First-principles data

r2SCAN+rVV10 run on hydroxylated monoclinic ZrO2(-111), with 4.5 bridging OH per nm², reaction SiMe3(NMe2) → SiMe3* + NMe2* (SiMe3(NMe2) = (dimethylamino)trimethylsilane), 1.33 nm² cell (remark: the saddle may be that of another motion) finished: Bader charge of the reacting Zr atom at the transition state = 2.68 e, Bader charge of the reacting O atom at the transition state = -1.37 e, Bader charge of the reacting Si atom at the transition state = 2.99 e, Bader charge of the reacting N atom at the transition state = -1.32 e